DFT results

Compound	Symmetry	System	Theory	Remark	Result
orthorhombic zirconium monosilicide	Cmcm, #63	silicon-on-zirconium antisite defect (SiZr)	r²SCAN + dilute-defect thermodynamics with r²SCAN vibrations	not checked against measurements	lg cd at thermal equilibrium, 400 °C, stoichiometric material, cd per lattice site -22.6; log₁₀ of the thermal-equilibrium defect concentration per lattice site at 400 °C for an 0.2 at.% Si excess -2.7; log₁₀ of the thermal-equilibrium defect concentration per lattice site at 400 °C for an 0.2 at.% Zr excess -50.8
the gas-phase reaction BH2N(C(CH3)(NCH(CH3)2))(CH(CH3)2) → BH2N(C(CH3)(NCH(CH3)2))(CHCH3) + CH3	-	-	ωB97M(2)//PBE0-D3(BJ)	not checked against measurements	ΔH_rxn at 298 K 332.9 kJ/mol
an antiparallel bilayer of PtS2 in AbC AcB stacking	-	at -2% biaxial strain, sites lettered from the bottom, anions in capitals	rev-vdW-DF2	not checked against measurements; sensitive to the choice of valence shells	interlayer distance between facing atomic planes 2.858 Å
amorphous oxide of In and Ga in the atomic ratio 1:5	-	Ga atom (bonded to 6 O at 1.93 to 2.06 Å), quenched, defect-free, sample ID 2	HSE06 on r²SCAN geometries	such values missed their lab check; a learned potential made the glass	quadrupole interaction constant C_Q of the ⁷¹Ga nucleus -4.4 MHz
amorphous TiO2 with 4.1 OH per nm²	-	TiCl4 adsorbed on a full inhibitor layer of bis(dimethylamino)dimethylsilane (bound by SiMe2(NMe2)2 + H* → SiC4H12N* + C2H7N; 2.0 per nm²), less one molecule per cell,, 1.46 nm² cell, gas at 10 Pa	transition-state theory on r²SCAN+rVV10	not checked against measurements; one patch of a glass that a learned potential made; with estimated vibrations	base-10 logarithm of the equilibrium fractional coverage of the intact adsorbate at 250 °C, without reactions -2.8
wurtzite AlN alloyed with Be at 8.33% of the metal sites and O at 8.33% of the non-metal sites	-	fully relaxed, single Al44Be4N44O4 SQS	DFT-HSE06	the same calculation in r2SCAN+rVV10 missed its lab check	ε∞ (E ⊥ c) 4.02; high-frequency dielectric constant parallel to the c axis 4.18
monoclinic hafnium zirconate	Pc, #7	gallium atom occupying a hafnium lattice site (GaHf), ferroelectric orthorhombic phase with alternating (001) planes of Hf and Zr, q = 0, S = 1/2, near-C1 symmetry	DFT-HSE06	a lower, rearranged state exists	total spin population on the Ga atoms -0.01 electrons; total spin population on the Hf atoms -0.01 electrons; total spin population on the O atoms 1.03 electrons; total spin population on the Zr atoms -0.01 electrons
InAs (F-43m) with Se replacing 3.7% of the As atoms (6.6×10²⁰ cm⁻³)	-	periodically arranged neutral impurities, cell dimensions from r2SCAN+rVV10 for the undoped crystal, no spin-orbit interaction	HSE06 on r²SCAN geometries	not checked against measurements	Fermi energy measured from the bottom of the conduction band for rigid filling of the undoped host bands with as many electrons 1.391 eV; Fermi-level density of states N(EF) for the same number of electrons in rigid host bands 3.3e+21 per eV per cm³
the aqueous cleavage of the Hf-O bond of Hf(OH)3-OAl(OH)2(H2O) (a cluster model of doped or mixed HfO2) by HF	-	3 further explicit waters, etchant at 1 mol/L, a path on which the metal first binds the new group	PBE0-D3(BJ)/SMD//B3LYP-D4	this method missed its lab check; the metal has fewer neighbors than in many solids, so may react far more easily than its film; the metal may hold too few waters; ωB97M-V's barriers on metals are below measured ones; forms with a further bridge, which can be much lower, were left out	activation free energy at 25 °C (largest rise from the reactants or any earlier minimum) 52.7 kJ/mol; per-bond log10 TST rate (rate in s⁻¹) for 1 M etchant at T = 25 °C 3.6
the reaction Al(dmap)(CH3)* → Al(CH3)* + dmap* on Al-terminated θ-CuAl2(001)	-	dmap: 1-dimethylamino-2-propoxide	RPBE//rev-vdW-DF2	this method puts whole depositions too far uphill	surface reaction energy ΔE, each adsorbate in its own cell 0.35 eV
Σ37 (610)[001] symmetric tilt grain boundary in rock-salt MgO	-	-	DFT-r2SCAN	not checked against measurements	excess energy of the grain boundary per unit area 1.642 J/m2; ΔV/A 1.15 Å
F solute atom in the Σ7 (321)/[-111] symmetric tilt GB in face-centred cubic Rh	-	area per solute atom of 0.81 nm²	DFT-r2SCAN	only its sign was checked against measurements; the host has moments that may be an artifact	effect of solute on work of separation, per solute atom, Rice-Wang (positive = cohesion-enhancing, negative = embrittling), ground-state solute site on either fracture surface -2.89 eV; change in work of separation per unit area (solute at its most stable site on either fracture surface) -0.57 J/m2
gas-phase reaction Ir(CH2CHCHCH2)Cp → Ir(CH2CHCHCH)Cp + H	-	-	RPBE//PBE0-D3(BJ)	not checked against measurements	ΔH_rxn at 298 K 379.1 kJ/mol
underdense amorphous InGaZnO4 of density 5.24 g/cm³	-	O atom (bonded to 3 In and 1 Zn at 2.02 to 2.64 Å), quenched, defect-free, sample ID 3	LAK on r²SCAN geometries	such values missed their lab check; a learned potential made the glass	¹⁷O quadrupole coupling C_Q (eQV_zz/h) 2.44 MHz
intralayer interstitial H in free-standing monolayer PtSe2 (1T phase)	-	-	DFT-HSE06	such sites, shapes and spins missed their lab check	net Bader charge of H in the 0 charge state 0.00 e; M_tot (spin only, q = -1) 0.0 μ_B; d(H–Pt) to the nearest neighbour at q = -1 1.63 Å; net Bader charge of H in the -1 charge state 0.08 e
F on S's site beside a vacancy of S in the same plane in free-standing monolayer 2H-MoS2	-	-	DFT-HSE06	such sites, shapes and spins missed their lab check	M_tot (spin only, q = +1) 0.0 μ_B; d(F–Mo) to the nearest neighbour at q = +1 2.16 Å; net Bader charge of F in the +1 charge state -0.72 e; M_tot (spin only, q = 0) 1 μ_B; d(F–Mo) to the nearest neighbour at q = 0 2.19 Å; net Bader charge of F in the 0 charge state -0.73 e